gaseous BCl(OH)⁺, singlet, cation of: chloro(hydroxo)boron by ωB97X-D3(BJ) → B partial atomic charge (Hirshfeld) 0.55 e, Cl partial atomic charge (Hirshfeld) 0.26 e, sum of Hirshfeld atomic charges over the OH ligand 0.19 e
amorphous Al<sub>2</sub>O<sub>3</sub> with 7.2×10¹⁴ F atoms/cm², reaction Al(acac)2* + F* → Al vacancy + AlF(acac)2(g) at a top Al atom (originally bonded to 2 O and 2 F), simulation cell with a 1.11 nm² cross-section parallel to the surface by HSE06-D3(BJ)//r²SCAN+rVV10 (remark: not checked against measurements; crowded by its periodic images; one patch of a glass that a learned potential made; the surface is metastable, as it has a lower form) → etch product desorption energy 3.04 eV
interstitial O at the coincidence interface of tetragonal MoSi2(110) with TiN(001), solute coverage 1 atom per 1.06 nm², 6:12 coincidence cell, 1.7° rotation, TiN strained 2.7% and -3.8% by DFT (PBEsol) (remark: the same calculation in r2SCAN missed its lab check; an idealized interface, with no sites tried inside the TiN) → Rice-Wang change in work of separation per solute atom, solute on the TiN fracture surface (negative if embrittling) -0.55 eV
reaction Ir(Me-amd)(CO)2* + H* → Ir(CO)2* + HMe-amd* on Ir(111), HMe-amd: N,N'-dimethylacetamidine, Me-amd: N,N'-dimethylacetamidinate by optB88-vdW//rev-vdW-DF2 (remark: this method puts whole depositions too far uphill) → energy of reaction with all species adsorbed separately 0.05 eV
S_Ta defect 0.8 Å beneath the Si-terminated (10-12) surface of TaSi<sub>2</sub>, S displaced from the lattice site after relaxation by r²SCAN+rVV10 on rescaled rev-vdW-DF2 geometries (remark: the same calculation in rev-vdW-DF2 missed its lab check on pure metals; metastable, as the impurity lies lower away from the site) → S_Ta defect formation energy with chemical potentials from gas-phase H<sub>2</sub>S minus H<sub>2</sub> for S and the elemental solid for Ta 1.37 eV, energy change on moving the impurity to this site from an equivalent site 4.2 Å below the surface -3.06 eV
w-ZnO with 4.17% Hf and 4.17% compensating vacancies on the cation sublattice, zero pressure, one Zn<sub>44</sub>Hf<sub>2</sub>O<sub>48</sub> SQS by DFT (PBEsol) (remark: the same calculation in r2SCAN+rVV10 missed its lab check; the gap is narrow, which makes responses unsure) → optical dielectric constant normal to the c-axis 5.01, high-frequency dielectric constant parallel to the c axis 5.09
H/GaN(0001), reaction CH3(g) + H* → CH4(g) (abstraction by a radical) at a surface Ga atom, θ_H = 0.75 ML, cell area 1.05 nm² by transition-state theory on rev-vdW-DF2//r²SCAN+rVV10 (remark: r2SCAN+rVV10 missed its lab check on barriers) → log rate (base 10, s⁻¹ per free site) with the gas at 1 Torr as the initial state, at 700 °C 3.5, log rate (base 10, s⁻¹ per free site) with the gas at 1 Torr as the initial state, at 900 °C 3.5, log rate (base 10, s⁻¹ per free site) with the gas at 1 Torr as the initial state, at 1100 °C 3.5, base-10 logarithm of the rate constant (s⁻¹) at 700 °C, with the adsorbed state as the initial state 9.3, base-10 logarithm of the rate constant (s⁻¹) at 900 °C, with the adsorbed state as the initial state 10.0, base-10 logarithm of the rate constant (s⁻¹) at 1100 °C, with the adsorbed state as the initial state 10.4
MIM capacitor stack with an amorphous SiO<sub>2</sub> dielectric, TiN(001) electrodes and 1.7 added O atoms per nm², at interface 1 by LAK (remark: one small model of the interface; the same calculation in HSE06 failed its lab check) → electron Schottky barrier height at the metal/oxide interface 2.20 eV
MoCl4 adsorbed on Si-terminated hexagonal MoSi2(10-11) by rev-vdW-DF2 (remark: the surface itself rearranges; some starts fell apart, so it may be short-lived) → change in zero-point vibrational energy (ZPVE) upon adsorption 0.03 eV, q<sub>ads</sub> (Bader) -1.14 e, ΔΦ upon adsorption (1 adsorbate per 1.07 nm²) 0.34 eV, highest harmonic wavenumber of the adsorbate 344 cm⁻¹
amorphous SiO<sub>2</sub> network averaging 1/6 OH group per Si atom (model stoichiometry Si<sub>36</sub>O<sub>75</sub>H<sub>6</sub>), reaction Si-OH + NH3 → Si-NH2 + H2O of one molecule with one Si-OH bond, at one 1.61 Å bond picked as typical, with the attacked Si bonded to 4 O, and the leaving O to 1 H and 1 Si at an angle of 123° to the bond, in the product by r²SCAN+rVV10 (remark: the glass is a bond-switching model) → r(Si_attacked–N_molecule) 1.67 Å
Zn-Hf co-doped wurtzite GaN with 12.5% Zn and 12.5% Hf on the cation sites, zero pressure, one Ga<sub>36</sub>Zn<sub>6</sub>Hf<sub>6</sub>N<sub>48</sub> SQS by r²SCAN+rVV10 → average Born effective charge of N perpendicular to the c axis -2.70 e, mean Born effective charge of nitrogen parallel to the c axis -2.88 e
Ge(111), with one H on each top Ge atom, etch step (*Ge)GeH3 + H(g) → *Ge• + GeH4(g) (H• breaking the last Ge-Ge back bond; once the site has reacted with 2 H2), 1.25 nm² cell by r²SCAN+rVV10 (remark: its k-points omit Γ, so the gap may be too wide; may include the relief of strain in an etched pit) → calculated E<sub>g</sub> (thin slab with surface states, after the step, any gaseous product desorbed) 0.31 eV